Simulation summary

HSEsol predicts that Cs2SrMnI5Br in I4mm, #107 (remark: doubtful) has a direction-averaged hole mass m_h (harmonic mean) of 0.675 m₀.

r²SCAN+D3(BJ) gives SiTe2 in Ibam (+1.5% biaxial strain in the (001) plane) (remark: without LO-TO splitting) a highest phonon wavenumber at q = 0 (without LO–TO splitting) of 414 cm⁻¹.

MACE-MPA-0 (machine-learned potential) gives sodium tantalum selenide (Na3TaSe4) in I-42m, #121 a lowest Γ-point phonon frequency excluding acoustic modes (imaginary reported as negative) of 30.09 cm⁻¹.

Tersoff (force field) gives hexagonal-diamond germanium in P6_3/mmc, #194 (+1.2% (11-20) biaxial strain) an energy difference ΔE with respect to the unstrained lattice of 3.485 meV per atom and a ⟨σ_∥⟩ (tension positive) of 2.012 GPa.

r²SCAN+rVV10 gives the Nb-Rh-Al compound NbRh2Al3 in P4/mmm, #123 (+2% (001) biaxial strain) a density of states within about 0.2 eV of the Fermi energy of 0.393 states/eV per atom, an energy difference ΔE with respect to the unstrained lattice of 10.05 meV per atom and a ⟨σ_∥⟩ (tension positive) of 5.674 GPa.

DFT-r2SCAN predicts that BeCdSeTe in Pmm2, #25 (+1.5% (100) biaxial strain) has a theoretical E_g (direct) of 1.226 eV.

rVV10 predicts that NaAcSbH in P-6m2 (-1% uniaxial strain along [0001]) has a lowest Γ-point phonon frequency excluding acoustic modes (imaginary reported as negative) of 68.90 cm⁻¹.

DFT-HSE06 gives NaAgCdGeSe4 in I-4, #82 a cell parameter a of 6.426 Å, a cell length c of 10.75 Å, a volumetric mass density of 4.726 g/cm^3, a ⟨d_NN⟩ of 2.507 Å, a minimum first-shell distance around Cd of 2.665 Å and a longest center-to-vertex distance in the Cd coordination polyhedron of 2.665 Å.

HSE06+BSE predicts that yttrium oxyselenide in P-3m1, #164 (-1% strain applied along the [11-20] axis) has a 589 nm refractive index with excitonic contributions included of 2.404.

HISS gives ordered MgSnS0.5Se1.5 in Pmm2, #25 a theoretical E_g (direct) of 1.466 eV and a direction-averaged hole mass m_h (harmonic mean) of 0.264 m₀.

DFT-r2SCAN gives NbAg in P4/nmm a formation energy per atom of 0.1 eV per atom.

DFT-PBEsol predicts that beryllium mercury zinc sulfide (BeHg2ZnS4) in P3m1, #156 has a direction-averaged hole mass m_h (harmonic mean) of 0.217 m₀, an isotropic shear modulus μ (Hill approximation) of 22.81 GPa, a polycrystalline Young's modulus (Hill) of 61.49 GPa, a C11 of 85.73 GPa and a C12 of 47.53 GPa.

DFT-HSE06 predicts that zirconium tantalum silicide (ZrTaSi) in P4/nmm, #129 has a density of states within about 0.4 eV of the Fermi energy of 0.349 states/eV per atom and a highest phonon frequency at q = 0 for the cell used in the calculation of 361.1 cm⁻¹.

GLLB-SC gives RuAsTe in P21/c (+5.4% shear strain between [100] and [010]) a theoretical band gap E_g of 1.3 eV.

DFT-r2SCAN predicts that ordered BaSe0.25S0.5Te0.25 in Pmmm, #47 (under uniaxial strain of +1.5% in the [001] direction, other dimensions fixed) has a ⟨d_NN⟩ of 3.305 Å, a minimum first-shell distance around S of 3.321 Å and a longest center-to-vertex distance in the S coordination polyhedron of 3.381 Å.

PET-OMat-S (machine-learned potential) predicts that magnesium zinc sulfide (MgZn2S3) in Cmc2_1, #36 has an average κ_L at room temperature of 12.62 W m⁻¹ K⁻¹ and an average κ_L at room temperature (isotopically pure) of 13.02 W m⁻¹ K⁻¹.

r²SCAN+SOC predicts that Pb2Sn2MgTe5 in R3m has an atomic volume of 32 A^3/atom.

PET-MAD-S 1.6 (machine-learned potential) gives fluorite-type PtAl2 in Fm-3m (+1.12% shear strain between [001] and [110]) an energy difference ΔE with respect to the unstrained lattice of 0.321 meV per atom and a stress in shear of 0.457 GPa.

DFT-HSE06 predicts that CsRb2NbSe3Te in Cm, #8 (+2% strain applied along the [010] axis) has a cell parameter a of 9.067 Å, a cell length b of 11.09 Å, a cell length c of 7.734 Å, a volumetric mass density of 3.851 g/cm^3, a ⟨d_NN⟩ of 2.830 Å and a minimum first-shell distance around Rb of 3.403 Å.

DFT-r2SCAN gives AgCuGa2Te2S2 in C2, #5 a formation energy per atom of -0.5 eV per atom.

PET-OMat-S (machine-learned potential) gives hafnium indium tin nitride (Hf4InSnN2) in P-6m2, #187 (remark: without LO-TO splitting) a highest phonon wavenumber at q = 0 (without LO–TO splitting) of 502 cm⁻¹.

DFT-PBEsol predicts that PbB2ZrS3O3 in P1 (remark: doubtful) has a direction-averaged hole mass m_h (harmonic mean) of 1.370 m₀.

r²SCAN+D3(BJ)-ATM gives Rb5KSOTe in P4mm, #99 (remark: doubtful) an average electronic part of the relative permittivity of 2.964 and a directionally averaged long-wavelength refractive index of 1.722.

Experimentally, InSb0.6As0.4 (alloy, F-43m) has an optical gap of 0.1 eV (298 K, approximate composition of gap minimum; may be raised by Moss-Burstein shift, optical absorption). HISS predicts that ordered InSb0.6As0.4 in C2, #5 has a theoretical band gap E_g of 0.7 eV.